{"compound": "LiScO2", "space_group": "I41/amd", "method": "r2SCAN", "calculated least direct gap [eV]": 4.53}
{"compound": "Tl2SnF4", "space_group": "Fmm2", "method": "HSE06", "calculated least direct gap [eV]": 2.88}
{"compound": "BaBe2(PO4)2", "space_group": "P-3", "method": "r2SCAN", "calculated least direct gap [eV]": 6.14}
{"compound": "CuZn2AlS4", "space_group": "I-4", "method": "HSE06", "calculated least direct gap [eV]": 2.98, "density [g/cm³]": 3.76, "energy above competing phases [meV/atom]": 5}